crystal & symmetry & system & functional & remark & result \\
\hline
reaction Si2Cl6* → 2 SiCl3* on Si-terminated CoSi2(111) precovered with 3.4 acac per nm² & - & 1.49 nm² cell, acac: acetylacetonate & harmonic transition-state theory on r²SCAN+rVV10//rev-vdW-DF2 & the same calculation in rev-vdW-DF2 missed its lab check on clean surfaces' barriers; the surface itself rearranges; the layer rearranges into a lower form than its reference; the layer has a lower arrangement that the search missed; counts from the reactant's rearranged layer; the top may be too high, as its layer is in a higher form than the reactant's; the barrier may be too low, as DFT didn't follow the whole path; may be too fast, as any rise to the separated fragments isn't counted & log10 k$_{fwd}$ (s⁻¹) at 200 °C -13.8; log10 k$_{fwd}$ (s⁻¹) at 300 °C -8.9; log10 k$_{fwd}$ (s⁻¹) at 400 °C -5.5 \\
layered hexagonal ZnO co-doped with 8.33 cat% Na and 8.33 cat% Y, held flat & - & stress-free, one quasi-random Zn40Na4Y4O48 cell & r²SCAN+rVV10 & - & V per cation 23.67 Å^3; axial ratio 1.299 \\
surface step Si$_{3}$H$_{8}$(ads) → SiH$_{3}$SiH$_{2}$(ads) + SiH$_{3}$(ads) on Ni/Si-terminated NiSi(111) with a preadsorbed CH$_{2}$CHCH$_{2}$ coverage of 1.7 nm⁻² & - & 1.16 nm² cell & RPBE//rev-vdW-DF2 & not checked against measurements & energy change of the surface reaction, each species adsorbed on its own -1.27 eV \\
[Fe(C$_{5}$H$_{7}$O$_{2}$)(OH)(H$_{2}$O)$_{2}$]⁰(aq) & - & distorted trigonal bipyramidal, quintet, ligand bound by 2 carbonyl O; ligand, in any protonation state: acetylacetonate & ωB97M-V/SMD//B3LYP-D4 with no outer waters & - & lowest Wiberg bond order from Fe to the ligand's carbonyl O 0.19; highest Wiberg bond order from Fe to the ligand's carbonyl O 0.23; Fe–hydroxido Wiberg BO 0.38; lowest Fe–OH2 Wiberg bond index 0.11; highest WBI among the Fe–H2O bonds 0.15 \\
monoclinic ZrO$_{2}$ & #14 & complex formed by a Cl substitutional on O and a Sr substitutional on Zr, in its lowest form at each charge & r²SCAN & not checked against measurements & charge-state -2 relaxation volume, Fermi level pinned to the valence band edge 18.6 Å^3; relaxation volume for q = -2, E$_{F}$ at the CBM 18.3 Å^3 \\
the reaction HCl* → Cl* + H* on Si-terminated Mo3Si(110) precovered with 11.8 N per nm² & - & 1.35 nm² cell & rev-vdW-DF2 & this method missed its lab check on clean surfaces' barriers; the surface itself rearranges; the layer rearranges into a lower form than its reference; an adsorbed state may be short-lived; the layer has a lower arrangement that the search missed; counts from the reactant's rearranged layer; the top may be too high, as its layer is in a higher form than the reactant's; may include a further rebuilding of the surface; the barrier may be far too high, as the top wasn't joined to the reactant; no saddle, as the path falls straight to the products & energy of the highest point on the proposed path relative to the adsorbed reactant 0.53 eV \\
amorphous In-Ga-Zn oxide (In:Ga:Zn = 1:4:1) & - & Zn atom (bonded to 4 O at 1.91 to 2.15 Å), defect-free, quenched sample 8 & r²SCAN with semicore states & such values missed their lab check; a learned potential made the glass & zinc-67 quadrupolar coupling C_Q 36.4 MHz \\
(001) surface of monoclinic HfO$_{2}$, hydroxylated with 7.6 bridging OH per nm² & - & reaction O-H* + (O)2GaMe* → (O)3Ga* + CH4 (later ligand exchange; following O-H* + GaMe3 → O-GaMe2* + CH4 and then O-H* + O-GaMe2* → (O)2GaMe* + CH4; the grafted Ga is bonded to three O of the surface), 1.06 nm² cell & HSE06-D3(BJ)//r²SCAN+rVV10 & may be largely strain & calculated E$_{gap}$ (thin slab, incl. surface states, after reaction, any gas product removed) 5.33 eV; slab HOMO energy vs. vacuum after reaction (any gas-phase product removed) -7.55 eV; post-reaction slab LUMO (vs. vacuum, any volatile product removed) -2.22 eV \\
4H-SiC & #186 & complex formed by a B substitutional on C and a Ga substitutional on Si, 4H polytype, charge -1, spin 1/2, on the hexagonal site of Si and the quasi-cubic site of C, about Cs symmetry, nucleus: C with 4 Si at 1.87 to 1.90 Å, 2.99 Å from the atom with the most spin, mean of 2 alike & r²SCAN on HSE06 geometries & in a test radical the isotropic part was over 25% off the all-electron value & isotropic ¹³C hyperfine coupling constant 19.5 MHz; dipolar ¹³C hyperfine coupling constant T (A∥ = a$_{iso}$ + 2T) 5.82 MHz \\
non-crystalline In–Ga–Zn oxide with [In]:[Ga]:[Zn] = 1:1:4 & - & Ga atom (bonded to 4 O; 3.85 Å from the defect) at an O vacancy with one H 4.2 Å away (charge -1; as H on metal; the missing O was bonded to 4 Zn; the metals nearest to the vacant site are Zn at 1.5 Å, Zn at 1.7 Å, In at 2.1 Å, Zn at 2.7 Å and Zn at 3.3 Å) & LAK on r²SCAN geometries & such values missed their lab check; a learned potential made the glass; it may ionize in a larger cell; metals trap two of the electrons, and in HSE06 such forms are almost never as stable as charge +1 & NQCC C_Q for Ga-71 -13.8 MHz \\
reaction Ir(EtCp)(chd)(g) + 39/4 O2(g) → Ir(s) + C6H6(g) + 7 CO2(g) + 11/2 H2O(g) & - & chd: 1,3-cyclohexadiene & CCSD(T) with measured sublimation enthalpies & - & ΔH$_{r}$ at 298 K -43.10 eV \\
a-Ga-Zn-O (cation ratio Ga:Zn = 2:1) & - & Ga atom (bonded to 5 O; to 4 O without the defect; 3.75 Å from the defect) at an O vacancy (charge +2; the missing O was bonded to 2 Ga and 1 Zn; nearest metals Ga at 1.9 Å, Ga at 2.2 Å, Zn at 2.5 Å, Ga at 3.4 Å and Ga at 3.5 Å) & r²SCAN & such values missed their lab check; a learned potential made the glass & NQCC C_Q for Ga-71 -8.8 MHz; η (EFG) 0.83 \\
am-Al$_{2}$O$_{3}$ with a surface OH concentration of 7.2 per nm² & - & surface Al atom (bonded to 5 O, and to S of the adsorbate; 2.0 Å below the adsorbate-free surface's top heavy atom) beside intact adsorbed HexSH, coverage 0.45 per nm² & HSE06 ΔSCF on r²SCAN+rVV10 geometries & its lab check passed, but had no case like this; one small patch, and a learned potential made the glass; the surface is metastable, as it has a lower form & aluminum 2p3/2 core-electron binding energy shift (ΔCEBE) from the same level in the substrate 0.57 eV \\
a-In-Ga-O (cation ratio In:Ga = 1:5) & - & O atom (neighbours Ga at 1.84 Å (which has 4 O), Ga at 1.88 Å (5 O), Ga at 2.07 Å (5 O)), defect-free, quenched sample 1, 1 eV broadening, energy scale calibrated to ZnO's measured peak & LAK with a full core hole on r²SCAN geometries & not checked against measurements; a learned potential made the glass & peak absorption cross section at the oxygen K edge (1st peak out of 5) 1.14 Mb; maximum cross-section σ$_{max}$ of O K-edge absorption peak 2 of 5 1.01 Mb; O K-edge XAS peak height (absolute cross section, 3rd of 5 peaks) 0.73 Mb; maximum cross-section of the 4th of 5 peaks in the O K-edge absorption spectrum 0.46 Mb; maximum cross-section of the 5th of 5 peaks in the O K-edge absorption spectrum 0.45 Mb \\
Ru$_{60}$Mo$_{15}$N$_{25}$ (amorphous) & - & melt-quenched & PBEsol & a learned potential made the glass & mass density 10.6 g/cc \\
normal Si-Si bond close to the SiO$_{2}$/Si$_{0.25}$Ge$_{0.75}$(001) interface, with the Si$_{0.25}$Ge$_{0.75}$ relaxed & - & 0.7 Å into the Si0.25Ge0.75 from interface 2, total charge 0, reaction: Si-Si + NH3 → Si-NH2 + H-Si & RPBE & one path at one site in one model; an end point may not be fully relaxed; not checked against measurements & transition-state energy relative to the isolated neutral site and gas-phase NH$_{3}$ 3.11 eV; ΔE$_{FS}$ vs. neutral site + NH$_{3}$(g) 1.12 eV \\
the aqueous cleavage of the Ge-O bond of Ge(OH)3-OSiH3 (a cluster model of SiGe's oxide) by HF & - & 2 further explicit waters, etchant at 1 mol/L, associative path & B3LYP-D4/C-PCM & this method missed its lab check & free-energy increase ΔG at 25 °C between the two states identified by ωB97M-V as setting the barrier 39.5 kJ/mol \\
a shorted capacitor of polar (Pca21) Hf0.5Zr0.5O2 (001) between Ti-ended TiN(111) electrodes & - & 8 cation planes thick, ordered alloy, rock-salt TiN strained to fit the film, abrupt single-domain model, polarization counted from cubic fluorite, with Ru in place of the metal of the electrode's first plane at its top interface, polarized away from the top interface, planes counted from the interface that the polarization points away from & r²SCAN+rVV10 & not checked against measurements; the film became distorted at an interface & Fermi-level density of states of cation layer 7 0.047 per eV per cation; Fermi-level density of states of cation layer 8 0.29 per eV per cation \\
H$_{2}$O(ads) → OH(ads) + H(ads) on MeCp-covered Rh(211) (1.7 MeCp/nm²) & - & 1.78 nm² cell & harmonic transition-state theory on RPBE//rev-vdW-DF2 & the layer has a lower arrangement that the search missed; counts from the reactant's rearranged layer & log10 k$_{b}$ (s⁻¹ per site, unit coverages) at 300 °C 0.2 \\
a-Ga-Zn-O (cation ratio Ga:Zn = 1:5) & - & O atom (bonded to 1 Ga and 3 Zn; 2.80 Å from the defect) at an O vacancy holding two H (charge +2; as one H on metal and a hydroxyl; the missing O was bonded to 1 Ga and 3 Zn; nearest metals Ga at 1.7 Å, Zn at 2.1 Å, Zn at 2.1 Å, Zn at 2.3 Å and Zn at 3.4 Å) & r²SCAN & such values missed their lab check; a learned potential made the glass & ¹⁷O quadrupole coupling C_Q (eQV_zz/h) 1.98 MHz; η (EFG) 0.56 \\
CoAl & Pm-3m & in compression along [111], other stresses relaxed & r²SCAN & - & E$_{strain}$ at 12% compressive strain 290.6 meV atom⁻¹; E$_{strain}$ at 14% compressive strain 422.4 meV atom⁻¹; E$_{strain}$ at 16% compressive strain 589.2 meV atom⁻¹ \\
Ir_i in amorphous Ga$_{2}$O$_{3}$ & - & charge +1, Fermi level at mid-gap, mean over cells' lowest sites & HSE06 on r²SCAN geometries & not checked against measurements; a learned potential made the glass & insertion energy relative to an isolated Ir atom -5.14 eV \\
the reactant complex of the gas-phase protolysis MoO2(acac)2 + HCOOH → MoO2(HCOO)(acac) + Hacac & - & singlet; Hacac: acetylacetone (enol), acac: acetylacetonate & PBE0-D3(BJ)//ωB97X-D3(BJ) & not checked against measurements & relative enthalpy ΔH at 298 K (isolated reactants taken as zero) -49.2 kJ/mol \\
first transition state in the aqueous oxidation of the Si-H bond of Si(SiH3)3-H (a cluster model of silicon) by HO2⁻ & - & 1 further explicit water, etchant at 1 mol/L, multistep oxidation; at this point: Si-O forms & ωB97M-V/SMD//B3LYP-D4 & - & Si(central)–H(leaving) Wiberg index 0.82; charge of the central Si in Knizia's intrinsic atomic orbital scheme 0.14 e; q$_{IAO}$(leaving H) -0.23 e; Wiberg bond index of the forming Si–O bond 0.19 \\
V_As near the Al$_{2}$O$_{3}$/GaAs(001) interface (Ga-terminated GaAs) & - & 4.7 Å into the GaAs from interface 1, the upper cation-terminated (001) face of GaAs against Al2O3, at a site bonded to 4 Ga, Fermi level at the VBM of GaAs, against grey As & HSE06 & one site in one model; not checked against measurements & formation energy for a defect charge of +2 3.28 eV; formation energy for a defect charge of +1 3.01 eV; formation energy for a defect charge of 0 3.73 eV; formation energy for a defect charge of -1 4.39 eV \\
Cu(100) (clean surface) & - & Si atom (in Cl3Si; bonded to 3 Cl, and to Cu of the surface) of reacted SiCl4 (split into Cl3Si (on Cu) and Cl (on Cu)), coverage 0.99 per nm² & RPBE ΔSCF on r²SCAN+rVV10 geometries & not checked against measurements; other products may be lower & E$_{B}$(Si 2p3/2) + Φ(adsorbate-free surface) − E$_{B}$(Si 2p3/2 of Si bonded to 4 Cl in gas-phase SiCl$_{4}$) -4.05 eV \\
B/P co-doped amorphous silica (3 B and 2 P per 14 Si, Si$_{28}$B$_{6}$P$_{4}$O$_{75}$ supercell) & - & reaction Si-O + HCl → Si-Cl + H-O of one molecule with one Si-O bond, at one 1.61 Å bond picked as typical, with the attacked Si bonded to 4 O, and the leaving O to 2 Si at an angle of 150° to the bond & r²SCAN+rVV10 & the glass is a bond-switching model & ΔE$_{ZPE}$ (free gas + empty glass → pre-reactive complex) 0.05 eV; zero-point energy correction to the transition-state energy relative to the free gas and the empty glass 0.10 eV; ZPE correction to ΔE$_{rxn}$ (relative to the separated gas molecule and glass) 0.13 eV \\
zinc-blende GaP & F-43m & N on P's site next to Si on Ga's site, charge 0, spin 1/2, about Cs symmetry, nucleus: N with 1 Si at 1.83 Å and 3 Ga at 2.12 to 2.14 Å, part of the defect, 1.83 Å from the atom with the most spin & HSE06 & probably depends on the cell's size & N$_{p}$↑ − N$_{p}$↓ in the atom's PAW sphere -0.008 electrons \\
a-In-Ga-O (cation ratio In:Ga = 1:2) & - & O atom (bonded to 1 In and 3 Ga; to 1 In and 2 Ga without the defect; 2.40 Å from the defect) at an O vacancy with one H 2.7 Å away (charge -1; as H on metal; the missing O was bonded to 1 In and 2 Ga; the metals nearest to the vacant site are Ga at 0.8 Å, In at 2.3 Å, Ga at 2.8 Å, Ga at 3.2 Å and Ga at 3.5 Å) & HSE06 on r²SCAN geometries & such values missed their lab check; a learned potential made the glass; metals trap two of the electrons, and in HSE06 such forms are almost never as stable as charge +1 & ¹⁷O quadrupole coupling C_Q (eQV_zz/h) 4.45 MHz \\
P at the coincidence boundary between Rh (111) and TiN (001) & - & substituting on the most open Rh site, one solute atom per 1.00 nm², matched at 16:11 surface cells, rotated by 4.3°, TiN strained by 2.4% and -0.8% & r²SCAN & not checked against measurements; an idealized interface, with no sites tried inside the TiN & segregation energy relative to a substitutional site in bulk Rh (negative = favorable segregation) -0.31 eV \\
Er-substituted SrHfO$_{3}$ perovskite (2 Er replacing Hf, 1 O vacancy, 8-f.u. cell) & - & lowest arrangement found, stress-free, space group Pm, pseudocubic axes a ≤ b ≤ c & PBEsol & not checked against measurements & unit cell parameter a 4.080 Å; unit-cell edge length b 4.108 Å; unit-cell dimension c 4.116 Å; V$_{f}$.u. 68.99 Å^3; average M–X–M angle between connected octahedra 154.7 °; maximum deviation of the cell angles from 90° 0.6 ° \\
non-crystalline In–Ga–Zn oxide with [In]:[Ga]:[Zn] = 5:1:6 & - & 36 Zn atoms, defect-free, quenched sample 5 & LAK on r²SCAN geometries & such values missed their lab check; a learned potential made the glass & ⁶⁷Zn C_Q magnitude averaged over all sites 22.2 MHz; mean absolute ⁶⁷Zn quadrupolar coupling constant C_Q over the 3 sites coordinated by 3 O atoms 53.8 MHz; mean absolute ⁶⁷Zn quadrupolar coupling constant C_Q over the 22 sites coordinated by 4 O atoms 20.5 MHz; mean absolute ⁶⁷Zn quadrupolar coupling constant C_Q over the 11 sites coordinated by 5 O atoms 17.2 MHz \\